Nb7O30W6 (P3, trigonal) / PBEsol / volume per atom: 13.2 Å³ per atom